(11-20)-oriented AgCuClBr surface (space group P3m1, No. 156), 7.9 Å thick film
functional: DFT (PBEsol)
surface formation energy: 0.05 J m-2

(11-20)-oriented NaLi5P2 surface (space group P3m1, No. 156), 10.8 Å thick film
functional: DFT (PBEsol)
E_vac − E_VBM: 3.45 eV